Relaxed structures from a DFT study of the aqueous cleavage of the Si-O bond of Si(OSi(OH)3)2F-OSi(OH)3 (a cluster model of SiO2) by OH⁻; 3 further explicit waters

They can include metastable forms and fragments. Learned potentials proposed many of the starting structures.

An intermediate (1 F, 16 H, 16 O and 4 Si atoms, charge -1, singlet), relaxed in B3LYP-D4 in a continuum of water:
37
pbc="F F F"
O 3.789 1.503 -0.385
Si 2.734 1.749 0.859
O 3.302 2.995 1.747
O 2.691 0.421 1.831
O 1.32 2.044 0.17
Si -0.243 1.47 -0.17
F -0.681 2.848 -0.903
O -0.734 1.193 1.361
Si -0.712 0.018 2.526
O 0.487 0.408 3.596
O -0.573 -1.42 1.857
O -2.12 0.123 3.381
O 0.174 0.213 -1.144
Si 1.222 -1.041 -1.205
O 2.658 -0.621 -1.862
O 0.631 -2.191 -2.188
O 1.48 -1.543 0.335
O -2.189 0.978 -0.678
O -2.55 -1.586 0.174
O -2.044 -2.211 -2.386
O -2.452 0.364 -3.308
H 4.72 1.324 -0.177
H 2.815 3.276 2.537
H 2.41 -0.411 1.375
H 1.376 0.457 3.186
H -1.788 -1.622 0.846
H -2.322 0.965 3.815
H 3.167 0.099 -1.432
H -0.355 -2.26 -2.294
H 0.649 -1.57 0.95
H -2.293 0.877 -1.662
H -2.42 0.078 -0.326
H -3.351 -1.855 0.648
H -2.31 -2.093 -1.435
H -2.492 -3.011 -2.701
H -1.675 0.626 -3.825
H -2.32 -0.595 -3.117
